First-principles data

PET-OMat-S (machine-learned potential) gives tetragonal Pb4Se5Sn (#139) ((001) in-plane biaxial strain of -1.5%) an energy relative to the unstrained cell of 5.209 meV/atom and a mean in-plane stress, positive in tension of -1.983 GPa.
MACE-MPA-0 (machine-learned potential) predicts that hexagonal AlTi3 (#194) ((0001) in-plane biaxial strain of -1.5%) has an energy relative to the unstrained cell of 6.720 meV/atom and a mean in-plane stress, positive in tension of -4.423 GPa.
rigid-ion Morse (force field) gives orthorhombic Ba2O9SrTi3 (#25) (uniaxial strain ∥ [100]: -1%) (remark: doubtful) an energy relative to the unstrained cell of 0.578 meV/atom and a uniaxial stress, positive in tension of -1.476 GPa.
DFT (r2SCAN) predicts that triclinic Ge3N16Si6Sn3 (#1) ((010)-plane biaxial strain: -2.25%, cell clamped out of plane) has an energy relative to the unstrained cell of 19.74 meV/atom and a mean in-plane stress, positive in tension of -11.42 GPa.
MACE-MPA-0 (machine-learned potential) gives tetragonal HfO6Pb2Ti (#99) ((100)-plane biaxial strain: +1.5%, cell clamped out of plane) an energy relative to the unstrained cell of 4.656 meV/atom and a mean in-plane stress, positive in tension of 3.402 GPa.
PET-OMat-S (machine-learned potential) gives zircon-type O4TmV (uniaxial strain ∥ [110]: -1%) an energy relative to the unstrained cell of 0.303 meV/atom and a uniaxial stress, positive in tension of -0.739 GPa.
PBE+D3(BJ) gives In3GaSe4 (P3m1) (+2% biaxial strain in the (0001) plane) an energy relative to the unstrained cell of 4.979 meV/atom and a mean in-plane stress, positive in tension of 1.480 GPa.
PET-OMAD-S+D3(BJ) (machine-learned potential) predicts that 1T-HfS2 (#164) ((0001) in-plane biaxial strain of -3%) has an energy relative to the unstrained cell of 19.46 meV/atom and a mean in-plane stress, positive in tension of -5.313 GPa.
rigid-ion Morse (force field) predicts that orthorhombic GeMgO4Zn (#24) (uniaxial strain ∥ [010]: +1.2%) has an energy relative to the unstrained cell of 0.251 meV/atom and a uniaxial stress, positive in tension of 0.554 GPa.
PET-OMat-S (machine-learned potential) predicts that LaSbTe (P4/nmm) (+0.8% biaxial strain in the (110) plane) has an energy relative to the unstrained cell of 1.395 meV/atom and a mean in-plane stress, positive in tension of 0.872 GPa.
PET-OMat-S (machine-learned potential) gives Al4Hf3C6 (R-3m) (-0.75% biaxial strain in the (0001) plane) an energy relative to the unstrained cell of 2.018 meV/atom and a mean in-plane stress, positive in tension of -3.639 GPa.
RPBE predicts that NaLiS2 (P63/mmc) (-3% biaxial strain in the (0001) plane) has an energy relative to the unstrained cell of 9.158 meV/atom and a mean in-plane stress, positive in tension of -2.315 GPa.
DFT (LDA) predicts that trigonal S5SeSn2Ti (#156) (uniaxial strain ∥ [0001]: +2.25%) has an energy relative to the unstrained cell of 1.014 meV/atom and a uniaxial stress, positive in tension of 0.651 GPa.
PET-OMat-S (machine-learned potential) gives CsSrCl3 (P1) (+0.75% shear strain between [100] and [010]) (remark: doubtful) an energy relative to the unstrained cell of 0.039 meV/atom and a shear stress of 0.046 GPa.
DFT (LDA) gives rhombohedral FPSbTl (#160) (uniaxial strain ∥ [1-100]: -0.75%) (remark: doubtful: it relaxed to a cell whose proportions differ from the given one's by over 8%) an energy relative to the unstrained cell of 0.154 meV/atom and a uniaxial stress, positive in tension of -0.312 GPa.
DFT-PBEsol gives GaAlN2 (R3m) (+1% biaxial strain in the (11-20) plane) an energy relative to the unstrained cell of 2.877 meV/atom and a mean in-plane stress, positive in tension of 4.177 GPa.
Tersoff (force field) gives 18H-CSi ((11-20)-plane biaxial strain: +2%, cell clamped out of plane) an energy relative to the unstrained cell of 14.37 meV/atom and a mean in-plane stress, positive in tension of 10.93 GPa.
EAM (force field) gives cubic Co2Mo (#227) (uniaxial strain ∥ [001]: +0.75%) an energy relative to the unstrained cell of 0.332 meV/atom and a uniaxial stress, positive in tension of 1.093 GPa.
DFT-PBE gives monoclinic HfO2 (uniaxial [010] strain of +2%, laterally clamped) an energy relative to the unstrained cell of 5.289 meV/atom and a uniaxial stress, positive in tension of 7.320 GPa.
CHGNet 0.3.0 (machine-learned potential) predicts that trigonal Cd4HgSe5 (#156) ((0001) in-plane biaxial strain of -1.2%) has an energy relative to the unstrained cell of 1.096 meV/atom and a mean in-plane stress, positive in tension of -0.471 GPa.
MACE-MPA-0 (machine-learned potential) predicts that monoclinic Nb2O8TaV (#10) (uniaxial strain ∥ [100]: +2%) has an energy relative to the unstrained cell of 1.516 meV/atom and a uniaxial stress, positive in tension of 2.040 GPa.
PET-OMat-S (machine-learned potential) predicts that hexagonal BiLi3 (#194) (uniaxial strain ∥ [0001]: -1.6%) has an energy relative to the unstrained cell of 1.157 meV/atom and a uniaxial stress, positive in tension of -1.133 GPa.
GFN1-xTB (tight binding) gives monoclinic MoS2Se2W (#8) (uniaxial [010] strain of +1.6%, laterally clamped) an energy relative to the unstrained cell of 2.315 meV/atom and a uniaxial stress, positive in tension of 2.508 GPa.
MACE-MPA-0 (machine-learned potential) gives tetragonal CrO6W (#123) ((001) in-plane biaxial strain of -3%) an energy relative to the unstrained cell of 31.56 meV/atom and a mean in-plane stress, positive in tension of -14.40 GPa.
PBE+D3(BJ) gives monoclinic BiSb3Se2Te4 (#8) (uniaxial strain ∥ [010]: +1.5%) an energy relative to the unstrained cell of 1.137 meV/atom and a uniaxial stress, positive in tension of 0.810 GPa.
PET-OMAD-S (machine-learned potential) predicts that orthorhombic Ge5Si (#44) ((001) in-plane biaxial strain of -0.75%) has an energy relative to the unstrained cell of 0.899 meV/atom and a mean in-plane stress, positive in tension of -0.877 GPa.
PET-OMat-S (machine-learned potential) predicts that trigonal C6PbSi5 (#156) ((0001) in-plane biaxial strain of -1.2%) has an energy relative to the unstrained cell of 4.614 meV/atom and a mean in-plane stress, positive in tension of -5.455 GPa.
DFT (r2SCAN) predicts that orthorhombic C2N2NbW3 (#25) ((001)-plane biaxial strain: +2%, cell clamped out of plane) (remark: doubtful) has an energy relative to the unstrained cell of 23.99 meV/atom.
rev-vdW-DF2 predicts that trigonal GeSb2Te7Y2 (#156) ((0001) in-plane biaxial strain of +1.5%) has an energy relative to the unstrained cell of 3.058 meV/atom and a mean in-plane stress, positive in tension of 1.008 GPa.
DFT (LDA) gives monoclinic Al2As2GaP (#8) (uniaxial strain ∥ [100]: +1.2%) (remark: doubtful: it includes the strain energy of another functional's geometry) an energy relative to the unstrained cell of 3.889 meV/atom.
PET-OMat-S (machine-learned potential) gives monoclinic AlGaSe3 (#12) ((001) in-plane biaxial strain of -1%) an energy relative to the unstrained cell of 1.738 meV/atom and a mean in-plane stress, positive in tension of -1.250 GPa.
MACE-MPA-0 (machine-learned potential) predicts that beta′-MoO3 (P21/c) (+1% biaxial strain in the (001) plane, other dimensions held) (remark: doubtful) has an energy relative to the unstrained cell of 0.711 meV/atom and a mean in-plane stress, positive in tension of 0.677 GPa.